According to PBEsol, the Mg-doped Σ3(110) twist grain boundary in bcc molybdenum (one solute atom per 0.84 nm²) (remark: the same calculation in r2SCAN missed its lab check) has a lowest segregation energy, referenced to a substitutional site in bulk Mo (negative values favour segregation) of 0.07 eV.

At the HSE06-D3(BJ)//r²SCAN+rVV10 level, the reaction C4H10O3P* + H2 → BuPO3H2 + H* at a full inhibitor layer of butylphosphonic acid (bound by BuPO3H2 + OH* → PC4H10O3* + H2O; 5.4 per nm²) on a-Al2O3 slab with 7.2 surface OH per nm² (1.11 nm² cell) (remark: r2SCAN+rVV10 missed its lab check on layers' densities and losses; one patch of a glass that a learned potential made; the reference surface relaxed to a lower form; the slab has a lower form) shows a ΔE_rxn (separated reactants → adsorbed products) of 1.60 eV.

At the HSE06 ΔSCF on r²SCAN+rVV10 geometries level, a Si atom (bonded to 4 Cl, and to N of the surface) of intact adsorbed SiCl4 on clean β-Si3N4(0001) surface (coverage 0.67 per nm²) (remark: not checked against measurements; the surface is metastable, as it has a lower form; at best metastable, as a reacted form is lower; less sure, as electrons probably drifted into a level that the hole pulls down) shows an EB(Si 2p3/2) − EB(Si 2p3/2 of Si bonded to 4 Cl in gas-phase SiCl4) of -0.13 eV.

At the RPBE//rev-vdW-DF2 level, the reaction Ru(dmbd)* → Ru(CH3C(CH)C(CH2)CH3)* + H* on Ru(10-15) (dmbd: 2,3-dimethylbutadiene) shows a forward activation barrier from the adsorbed reactant of 0.78 eV.

At the r²SCAN on r²SCAN+rVV10 geometries level, the adsorbed product of the step O-Si(nPr)(OMe)2* + H2O → O-Si(nPr)(OH)(OMe)* + MeOH (earlier: Si(nPr)(OMe)3 binds at O-H and loses OMe as MeOH) on α-cristobalite SiO2(101) with 4.9 Q³ silanols/nm² (coverage 0.61 per nm²) (remark: the product may have lower forms) shows an adsorbate-induced VL shift vs. the surface before adsorption of -0.28 eV.

At the ωB97M-V/SMD//B3LYP-D4 with no outer waters level, the aqueous species TaCl2(OH)4⁻ (octahedral, singlet) shows a q_IAO(Ta) of 1.82 e, a mean IAO ligand charge ⟨q(Cl)⟩ of -0.61 e, a mean partial charge per coordinated hydroxide in the intrinsic atomic orbital basis of -0.40 e and an IAO charge on the most positive H of 0.413 e.

At the harmonic transition-state theory on rev-vdW-DF2 level, the reaction CO* → C* + O* on Ir(211) (remark: this method missed its lab check on barriers) shows a log10(kf/s⁻¹) at 200 °C of -9.9, a log10(kf/s⁻¹) at 300 °C of -6.2, a log10(kf/s⁻¹) at 400 °C of -3.5, a base-10 logarithm of the per-site reverse rate constant in s⁻¹ at 300 °C and unit coverages of 1.5 and a log10 of the reactive uptake coefficient per gas-surface collision at T = 300 °C of -0.9.

At the r²SCAN level, the H_{i}–Cl_{O} pair in monoclinic zirconium(IV) oxide (P21/c) (charge +2, on the O site with 3 Zr at 2.05 to 2.16 Å) (remark: such values missed their lab check) shows an oxygen 1s initial-state core-level shift (CLS) in binding energy with respect to the pristine crystal, for the one atom with the lower value among 2 inequivalent types 3.8 Å from the center of the defect of 0.26 eV, an initial-state chemical shift of the oxygen 1s binding energy, referenced to the perfect lattice, for the atom with the higher value of 2 distinct kinds lying 3.8 Å from the centre of the defect of 0.57 eV, an initial-state chemical shift of the oxygen 1s binding energy for one atom 4.0 Å from the centre of the defect, referenced to the perfect lattice of 0.39 eV, an initial-state chemical shift of the oxygen 1s binding energy for one atom 4.1 Å from the centre of the defect, referenced to the perfect lattice of 0.13 eV and an initial-state chemical shift of the oxygen 1s binding energy for one atom 6.1 Å from the centre of the defect, referenced to the perfect lattice of 0.59 eV.

At the LDA level, TiO2 anatase ((112) film at -3% biaxial strain, space group C2/c) (remark: not checked against measurements) shows a strain energy relative to the unstrained cell of 42.9 meV per formula unit and a mean biaxial stress (negative if compressive) of -7.0 GPa.

At the r²SCAN level, a Zn atom (bonded to 4 O; 3.18 Å from the defect) at an O vacancy holding one H (charge +1; as H on metal; the missing O was bonded to 3 In and 1 Zn; nearest metals Zn at 2.0 Å, In at 2.2 Å, In at 2.2 Å, In at 2.7 Å and Zn at 3.3 Å) in amorphous In-Zn oxide (In:Zn = 1:1) (remark: not checked against measurements; a learned potential made the glass; without the cell's charged background, about 0.2 eV higher per unit of positive charge; with the core hole its sign may differ) shows a Zn 1s BE shift (initial state only) vs. mean Zn BE of the defect-free film of -0.12 eV and an initial-state zinc 1s core-electron binding energy minus that of the same atom without the defect of 0.02 eV.

According to TASK on r²SCAN geometries, In2O3 (Ia-3) with Ge on 3.12% of the In sites (9.5×10²⁰ cm⁻³) (periodic array of neutral dopants, site beside 6 O, at the undoped r2SCAN lattice, site symmetry -3, no spin-orbit coupling) (remark: not checked against measurements; another form is close in energy, and other methods may prefer it) has a dopant scattering strength for electrons 1.21 eV from the band edge at scattering vector 0.62 Å⁻¹, as rms matrix element times cell volume of 61 eV Å³.

According to PBEsol, tetragonal (P42/nmc) Hf0.5Zr0.5O2 with Ti on 6.25% of the cation sites (clamped to the polar phase's (001) plane at -1% biaxial strain, in its own lowest orientation, one quasi-random Hf15Zr15Ti2O64 cell) (remark: not checked against measurements; the tetragonal cell is distorted, and is tetragonal only on average) has an ε∞ (mean) of 5.43.